Calculated properties

amorphous Si3N4 with 4.3 NH2 and 4.3 NH per nm², etch step (*N)2SiF2 + HCl(g) → (*N)SiClF2 + *NH (HCl breaking the Si-N back bond; once the site has reacted with 1 HF), at the Si that starts bonded to F at 1.59, F at 1.61, N at 1.73 and N at 1.75 Å, whose 1.73 Å bond breaks, 1.16 nm² cell by transition-state theory on r2SCAN+rVV10 (remark: this method missed its lab check on barriers; its edge-sharing tetrahedra may be unusually reactive; one patch of a glass that a learned potential made; one site of one small amorphous model; the surface is metastable, as it has a lower form) => decadic logarithm of the barrier-crossing frequency per vacant site in s⁻¹ from the gas at 1 Torr and 25 °C -14.9, decadic logarithm of the barrier-crossing frequency per vacant site in s⁻¹ from the gas at 1 Torr and 250 °C -7.7, decadic logarithm of the barrier-crossing frequency per vacant site in s⁻¹ from the gas at 1 Torr and 600 °C -3.8, log10 of the rate constant in s⁻¹ for passage from the adsorbed state through the TS at 25 °C -11.2, log10 of the rate constant in s⁻¹ for passage from the adsorbed state through the TS at 250 °C -1.5, log10 of the rate constant in s⁻¹ for passage from the adsorbed state through the TS at 600 °C 3.6
H-covered Si(001)-2×1, reaction Si3H8(g) + H* → SiH3* + Si2H6(g) (exchange with a surface group; the molecule's Si atom gives one of its own H atoms to the leaving group, and takes the surface's) at a surface Ge atom next to Si, slab model with a 2.36 nm² lateral cell by transition-state theory on RPBE//r2SCAN+rVV10 (remark: not checked against measurements) => log10 of the number of barrier crossings per second per free site from the gas at 1 Torr, 400 °C -15.2, log10 of the number of barrier crossings per second per free site from the gas at 1 Torr, 600 °C -11.4, log10 of the number of barrier crossings per second per free site from the gas at 1 Torr, 800 °C -9.0, log10 of the number of barrier crossings per second per free site from the gas at 1 Torr, 1000 °C -7.3
clean Si(001) 2×1, reaction Si2H6(g) → Si2H5* + H* (dissociative adsorption) at facing atoms of two dimer rows (bare Si and bare Si), slab model with a 2.36 nm² lateral cell by transition-state theory on rev-vdW-DF2//r2SCAN+rVV10 (remark: r2SCAN+rVV10 missed its lab check on barriers; a state with two lone dangling bonds may have a lower, spin-polarized form; the saddle may be that of another motion) => log10 of the number of barrier crossings per second per free site from the gas at 1 Torr, 600 °C 4.4, log10 of the number of barrier crossings per second per free site from the gas at 1 Torr, 800 °C 4.0, log10 of the number of barrier crossings per second per free site from the gas at 1 Torr, 1000 °C 3.7
H-terminated Ge(100)-(2×1) (one H per dimer atom), etch step (*Ge)2(*GeH)GeH + NH3(g) → (*Ge)2GeH(NH2) + *GeH2 (NH3 breaking the Ge-Ge dimer bond), simulation box with 1.28 nm² in-plane area by transition-state theory on HSE06-D3(BJ)//r2SCAN+rVV10 with a ωB97M-V cluster correction (remark: r2SCAN+rVV10 missed its lab check on barriers) => decadic logarithm of the barrier-crossing frequency per vacant site in s⁻¹ from the gas at 1 Torr and 25 °C -13.9, decadic logarithm of the barrier-crossing frequency per vacant site in s⁻¹ from the gas at 1 Torr and 250 °C -6.5, decadic logarithm of the barrier-crossing frequency per vacant site in s⁻¹ from the gas at 1 Torr and 600 °C -2.4, log10 of the rate constant in s⁻¹ for passage from the adsorbed state through the TS at 25 °C -8.1, log10 of the rate constant in s⁻¹ for passage from the adsorbed state through the TS at 250 °C 0.4
α-cristobalite SiO2(101) with 4.9 F per nm², etch step (*O)SiF3 + CF2(g) → SiF3-CF2-*O (CF2 inserting into the Si-O back bond; once the site has reacted with 2 HF), 1.63 nm² cell by transition-state theory on r2SCAN+rVV10 (remark: this method missed its lab check on barriers) => decadic logarithm of the barrier-crossing frequency per vacant site in s⁻¹ from the gas at 1 Torr and 25 °C -6.0, decadic logarithm of the barrier-crossing frequency per vacant site in s⁻¹ from the gas at 1 Torr and 250 °C -3.3, decadic logarithm of the barrier-crossing frequency per vacant site in s⁻¹ from the gas at 1 Torr and 600 °C -1.7, log10 of the rate constant in s⁻¹ for passage from the adsorbed state through the TS at 25 °C -2.9, log10 of the rate constant in s⁻¹ for passage from the adsorbed state through the TS at 250 °C 2.9, log10 of the rate constant in s⁻¹ for passage from the adsorbed state through the TS at 600 °C 6.0
amorphous HfO2 surface with an F coverage of 6.7 nm⁻², ligand transfer F* + SiHCl(CH3)2 → H* + SiFCl(CH3)2, which hands H to a top Hf atom (originally bonded to 5 F and 1 O), periodic surface cell, 1.19 nm² in area by transition-state theory on r2SCAN+rVV10 (remark: this method missed its lab check on barriers; a higher saddle may lie on the way; one patch of a glass that a learned potential made; the barrier may be largely the molecule's release from another site; the products lie above the transition state; the surface is metastable, as it has a lower form) => common logarithm of the reaction frequency per free site in s⁻¹ at 150 °C, gas supplied at 1 Torr -5.9, common logarithm of the reaction frequency per free site in s⁻¹ at 250 °C, gas supplied at 1 Torr -4.8, common logarithm of the reaction frequency per free site in s⁻¹ at 350 °C, gas supplied at 1 Torr -4.0, lg(k/s⁻¹) at 150 °C, reactant already adsorbed -5.2, lg(k/s⁻¹) at 250 °C, reactant already adsorbed -2.0, lg(k/s⁻¹) at 350 °C, reactant already adsorbed 0.2
hydroxyl-terminated α-Al2O3(0001), 15.3 bridging OH per nm², reaction O-H* + SiH4 → O-SiH3* + H2 (first ligand exchange), slab model with a 1.37 nm² lateral cell by transition-state theory on RPBE//r2SCAN+rVV10 (remark: r2SCAN+rVV10 missed its lab check on barriers) => log10 of the number of barrier crossings per second per free site from the gas at 1 Torr, 100 °C -23.2, log10 of the number of barrier crossings per second per free site from the gas at 1 Torr, 200 °C -17.8, log10 of the number of barrier crossings per second per free site from the gas at 1 Torr, 300 °C -14.3, log10 of the number of barrier crossings per second per free site from the gas at 1 Torr, 400 °C -11.8
H-covered 4H-SiC(0001) with bilayer steps, apart from the reacting sites, reaction SiHCl3(g) → SiCl3* + H* (dissociative adsorption; SiCl3 goes to the C atom and H to the Si atom) at an atom of a step's edge and the lower terrace's nearest (bare C and bare Si), slab model with a 2.62 nm² lateral cell by transition-state theory on rev-vdW-DF2//r2SCAN+rVV10 (remark: r2SCAN+rVV10 missed its lab check on barriers) => log10 of the number of barrier crossings per second per free site from the gas at 1 Torr, 1100 °C 2.2, log10 of the number of barrier crossings per second per free site from the gas at 1 Torr, 1350 °C 2.1, log10 of the number of barrier crossings per second per free site from the gas at 1 Torr, 1600 °C 2.1, common logarithm of the rate constant in s⁻¹ for the adsorbed reactant to cross the barrier at 1100 °C 11.3
bare surface of noncrystalline InGaZnO4, etch step *ZnCl + HCl(g) → *ZnCl-Cl + H (on 1 O) (HCl splitting its H-Cl bond; once the site has reacted with 1 HCl), at a site with one Zn that starts bonded to O at 1.96, O at 1.97, O at 2.05 and Cl at 2.30 Å, 1.16 nm² cell by transition-state theory on rev-vdW-DF2//r2SCAN+rVV10 (remark: not checked against measurements; a barrierless path may exist; one patch of a glass that a learned potential made; the reference surface relaxed to a lower form) => decadic logarithm of the barrier-crossing frequency per vacant site in s⁻¹ from the gas at 1 Torr and 600 °C 4.5, log10 of the rate constant in s⁻¹ for passage from the adsorbed state through the TS at 25 °C 9.5, log10 of the rate constant in s⁻¹ for passage from the adsorbed state through the TS at 250 °C 10.9, log10 of the rate constant in s⁻¹ for passage from the adsorbed state through the TS at 600 °C 11.6